Computed values

Crystal & Symmetry & System & Theory & Remark & Energy of substitution [eV] \\
\hline
Al$_4$Ir$_3$Ru$_3$Ti$_2$ & Imm2 & Fe dopant on an Ir site (next to 6 Al, 4 Ir, 2 Ru and 2 Ti), 1 in 6 & DFT (LDA) & doubtful: it includes the strain energy of another functional's geometry & 1.18 \\
Cu$_3$Pt$_2$Mo$_3$ & P-4m2 & Ir dopant on a Pt site (next to 8 Cu and 4 Mo), 1 in 8 & vdW-DF3-opt1 & doubtful: it includes the strain energy of another functional's geometry & 0.40 \\
Ni$_5$Co$_3$Ge$_8$ & Pm & Sb dopant on a Ge site (site 2 of 8), 1 in 16 & DFT-HSE06 & - & 0.32 \\
IrRu$_4$ & R-3m & Pt dopant on an Ir site, 1 in 7 & PET-OMat-S (machine-learned potential) & - & 0.08 \\
NbS$_2$ & - & Bi dopant on a Nb site in a sheet, 1 in 12 & DFT-r2SCAN & doubtful: it includes the strain energy of another functional's geometry & 3.42 \\
Rb2ZnAsH & P21/m & Al substituting for Zn, 1 in 6 & MACE-MPA-0 (machine-learned potential) & - & 0.25 \\
blue gold (In$_2$Au) & - & Y dopant on an Au site, 1 in 8 & DFT-HSE06 & doubtful: it includes the strain energy of another functional's geometry & 1.43 \\
Sn$_5$Ge$_3$O$_8$ & Pmm2 & Sb dopant on a Sn site (site 4 of 5), 1 in 10 & DFT-HSE06 & doubtful: it includes the strain energy of another functional's geometry & 1.52 \\
NbSn4S6Se4 & P3m1 & Te substituting for Se (site 3 of 4), 1 in 12 & r2SCAN+D3(BJ) & doubtful: the cells may differ in a second way, such as a distortion that only some of them made, so their differences needn't come from the stated change & 0.80 \\
Nb5Te4 & I4/m & Sn substituting for Nb (12-fold site), 1 in 15 & DFT-PBEsol & - & 1.55 \\
Hf$_5$Se$_4$ & I4/m & S dopant on a Se site, 1 in 12 & DFT-r2SCAN & - & -0.42 \\
GaMnCu$_2$Se$_4$ & I-42m & Ge dopant on a Ga site, 1 in 4 & MACE-MPA-0 (machine-learned potential) & - & 0.79 \\
Ag3Sn & I4/mmm & Zn substituting for Ag (site 1 of 2), 1 in 24 & DFT-r2SCAN & - & 0.29 \\
AlCoIrMg & F-43m & Rh dopant on a Co site, 1 in 8 & r2SCAN+rVV10 & - & -1.46 \\
Ir$_7$Mo & Fm-3m & Pd dopant on an Ir site (next to 12 Ir), 1 in 28 & MACE-MPA-0 (machine-learned potential) & - & 0.42 \\
TaRuPd2 & P4/mmm & Nb substituting for Ta, 1 in 8 & optB88-vdW & doubtful: it includes the strain energy of another functional's geometry & 0.23 \\
ZrPdAs & P63/mmc & Hf substituting for Zr (site 1 of 2), 1 in 16 & r2SCAN+D3(BJ)-ATM & - & 0.54 \\
In$_3$ScS$_6$ & P2$_1$/m & Y dopant on a Sc site, 1 in 4 & r2SCAN+rVV10 & - & -0.99 \\
IrTbSi$_3$ & I4mm & Bi dopant on a Si site (5-fold site), 1 in 15 & PET-OMat-S (machine-learned potential) & - & 1.98 \\
ZnBa$_2$O$_3$ & C2/c & Pt dopant on a Zn site, 1 in 4 & DFT-HSE06 & - & 3.26 \\
G-phase Al$_{12}$Mn & - & In dopant on an Al site, 1 in 24 & DFT (LDA) & doubtful: it includes the strain energy of another functional's geometry & 0.67 \\
Cu$_2$GeS$_3$ & Imm2 & Bi dopant on a Ge site, 1 in 5 & DFT (LDA) & doubtful: it includes the strain energy of another functional's geometry & 0.88 \\
MnLi$_2$Br$_5$ & Cm & Ge dopant on a Mn site, 1 in 4 & DFT-r2SCAN & - & 1.89 \\
AgCa$_2$Si$_3$ & Fmmm & As dopant on a Si site (site 2 of 2), 1 in 12 & r2SCAN+SOC & doubtful: it includes the strain energy of another functional's geometry & -0.30 \\
BaZnP2O7 & P-1 & Ga substituting for Zn, 1 in 4 & optPBE-vdW & doubtful: it includes the strain energy of another functional's geometry & 1.42 \\
D019 Ir$_3$Mo & - & Y dopant on a Mo site, 1 in 6 & PBEsol+SOC & doubtful: it includes the strain energy of another functional's geometry & -0.19 \\
Fe$_3$CrNb$_2$ & P6$_3$/mmc & Sc dopant on a Nb site, 1 in 12 & DFT-PBEsol & - & 0.09 \\
Mg7NiO8 & P4/mmm & Cu substituting for Mg (site 3 of 4), 1 in 28 & DFT-PBEsol & doubtful & 4.58 \\
Y4AsSe3 & I4/mmm & Bi substituting for Y (next to 2 As and 4 Se), 1 in 16 & DFT-PBEsol & - & 4.37 \\
rock-salt InP & Fm-3m & Mg substituting for In, 1 in 16 & DFT-PBEsol & doubtful & -0.54 \\
BaSF & C2/m & La dopant on a Ba site, 1 in 8 & MACE-MPA-0+D3(BJ) (machine-learned potential) & - & -0.64 \\
Li2Nb2Se3S & P3m1 & Ti substituting for Nb (next to 3 S and 3 Se), 1 in 8 & SevenNet-0 (machine-learned potential) & - & -0.55 \\